{"formula": "amorphous In-Ga oxide (In:Ga = 1:5)", "case": "O atom (bonded to 1 In and 2 Ga; 2.35 Å from the defect) at an O vacancy (charge +2; the missing O was bonded to 3 Ga; nearest metals Ga at 1.7 Å, Ga at 2.1 Å, Ga at 2.2 Å, Ga at 2.4 Å and Ga at 3.2 Å)", "xc": "DFT (r2SCAN)", "remark": "not checked against measurements; a learned potential made the glass; without the cell's charged background, about 0.2 eV higher per unit of positive charge; with the core hole its sign may differ", "initial-state chemical shift of the O 1s binding energy from its mean in the defect-free film [eV]": -0.07, "O 1s binding energy shift without final-state effects, relative to the same atom in the absence of the defect [eV]": 0.04}
{"formula": "N_O in amorphous In-Ga-Zn-O (In:Ga:Zn = 1:2:1)", "case": "at an O site originally bonded to Ga at 1.82 Å, Ga at 1.87 Å, In at 2.08 Å, Fermi level at the conduction band minimum, against ½N2 and ½O2", "xc": "DD-PBE0", "remark": "a learned potential made the glass; not checked against measurements, and a related check on crystals missed; a single hole may be bound too weakly; one site in one model", "defect formation energy E^f[X^q] for q = 0 [eV]": 4.62}
{"formula": "surface reaction CH3CCH_ads → CH3C_ads + CH_ads at the Al/Rh-terminated (110) surface of RhAl", "xc": "r2SCAN+rVV10//rev-vdW-DF2", "remark": "the same calculation in rev-vdW-DF2 missed its lab check", "transition-state energy relative to the adsorbed reactant [eV]": 2.03, "transition-state energy referenced to the vapour-phase reactant [eV]": -0.56}
{"formula": "β-Si3N4", "sg": "P63/m", "case": "Sb on Si's site", "xc": "r2SCAN with HSE06 band edges", "remark": "an unsure finite-size correction; a charge may not be stable; the host's gap may be too narrow; this method missed its lab check", "(2-/3-) CTL above the VBM [eV]": 5.22, "(2-/3-) CTL below the CBM [eV]": 0.55}